compound, system, functional, remark, ¹³⁹La isotropic hyperfine coupling constant [MHz], anisotropic HF constant b of ¹³⁹La (defined by A∥ = a + 2b) [MHz]
A-La2O3, "Co substituting for La, charge -2, spin 1, about C1 symmetry, nucleus: La with 7 O at 2.36 to 2.80 Å, 4.02 Å from the atom with the most spin, mean of 2 alike", PBEsol on HSE06 geometries, hardly checked against measurements for such a metal; the isotropic part lacks core polarization, 6.98, 1.11